Computed values

At the optB88-vdW//r²SCAN+rVV10 level, the reaction Ru(tmm)(CO)3 → Ru(tmm)(CO)2* + CO* (Ru(tmm)(CO)3 = tricarbonyl(trimethylenemethane)ruthenium) at a full inhibitor layer of trimethoxy(propyl)silane (bound by Si(nPr)(OMe)3 → SiC5H13O2* + CH2O* + ½ H2; 2.0 per nm²) on Mo (110), bare (1.54 nm² cell) (remark: not checked against measurements; the inhibitors move aside, over an unknown barrier) shows a ΔEr for forming the adsorbed products from the non-interacting reactants of -0.55 eV. According to rev-vdW-DF2, H2O* → OH* + H* on ethylbenzene-precovered Ru(0001) (1.3 molecules/nm²) (1.59 nm² cell, PhEt: ethylbenzene) (remark: not checked against measurements) has a ΔE_rxn (species adsorbed separately) of -0.49 eV.